Computed values

According to r2SCAN-D4//ωB97X-D3(BJ), gaseous Fe(acac)2 (name: bis(acetylacetonato)iron) has an adiabatic electron affinity of 0.29 eV.
According to rev-vdW-DF2 with HSE06 band edges, interstitial Ta in rhombohedral Bi2Se3 [R-3m] (with the pure elements as reservoirs) (remark: a lower state may be missing; an unsure finite-size correction; not checked against measurements) has a formation energy with Fermi level in mid gap of 0.02 eV and a most stable charge with Fermi level in mid gap of 5 e.
At the r2SCAN level, a Si dangling bond back-bonded to three O atoms near the interface of SiO2 on Si0.75Ge0.25(001) strained to Si (3.6 Å into the amorphous SiO2 from interface 2, total charge 0, reaction: Si• + H2O → Si-OH + H) (remark: one path at one site in one model; the bonds that change differ from those named; the released atom ends up bonded, not free; more than one step, with one saddle converged; not checked against measurements) shows a reverse barrier of 1.94 eV.
According to PBEsol on rescaled r2SCAN geometries, an unsupported (110) film with a thickness of 1.13 nm, made of CoSi2 (cobalt disilicide) [Fm-3m] (6 atomic planes, ordered array of 5 N adatoms per nm² on the upper surface) has a density of states at the Fermi level (per atom of the conductor) of 0.456 states/(eV atom).